Computed values

Task: estimate the GGA-PBEsol result for orthorhombic Cr1 Ir1 O8 Sc2 (Cmmm, No. 65).
Answer: DOS within ~0.4 eV of E_F 0.453 states/eV per atom, near-E_F spin polarization 21.42 %, modulus of rigidity (Hill average) 84.84 GPa, Hill Young's modulus E_H 223.6 GPa, highest spin magnetic moment among all atomic sites 1.224 Bohr magnetons and Poisson's ratio (Voigt–Reuss–Hill average) 0.318

Task: estimate the LDA result for the (0001) surface of Ir4Ni (R-3m) (10.7 Å film) (remark: doubtful: it includes the strain energy of another functional's geometry).
Answer: specific surface energy 3.37 J/m²